Q: What does RPBE//rev-vdW-DF2 give for the reaction 1/3 Ru3(CO)12(g) + 4 O3(g) → Ru(s) + 4 CO2(g) + 4 O2(g) (remark: this method missed its lab check, putting depositions too far uphill)?
A: The electronic reaction energy is -15.42 eV, the reaction free energy with each gas at 1 bar (200 °C) is -17.57 eV, the reaction free energy with each gas at 1 bar (300 °C) is -18.03 eV and the reaction free energy with each gas at 1 bar (400 °C) is -18.48 eV.

Q: What does r2SCAN+rVV10//rev-vdW-DF2 give for the reaction Mo(CH2CHCH2)Cp(CO)2(g) + 3 chd(g) → Mo(s) + 3 C6H6(g) + 8/3 CH3CHCH2(g) + 2 CO(g) (chd: 1,3-cyclohexadiene) (remark: this method missed its lab check, putting depositions too far uphill)?
A: The electronic reaction energy is 0.10 eV, the reaction free energy with each gas at 1 bar (200 °C) is -2.89 eV, the reaction free energy with each gas at 1 bar (300 °C) is -3.46 eV and the reaction free energy with each gas at 1 bar (400 °C) is -4.03 eV.

Task: estimate the rev-vdW-DF2 result for the reaction Ir(MeCp)(chd)(g) + 9/4 CH3OH(g) → Ir(s) + 6 C2H4(g) + 9/4 CO(g) (chd: 1,3-cyclohexadiene) (remark: this method missed its lab check, putting depositions too far uphill).
Answer: electronic reaction energy 4.10 eV, reaction free energy with each gas at 1 bar (200 °C) -0.40 eV, reaction free energy with each gas at 1 bar (300 °C) -1.23 eV and reaction free energy with each gas at 1 bar (400 °C) -2.05 eV

Task: estimate the r2SCAN+rVV10//rev-vdW-DF2 result for the reaction of RhF6 vapor with 3 equiv of H2 gas yielding solid rhodium and 6 equiv of HF gas (remark: this method missed its lab check, putting depositions too far uphill).
Answer: electronic reaction energy -7.30 eV, reaction free energy with each gas at 1 bar (200 °C) -8.50 eV, reaction free energy with each gas at 1 bar (300 °C) -8.83 eV and reaction free energy with each gas at 1 bar (400 °C) -9.15 eV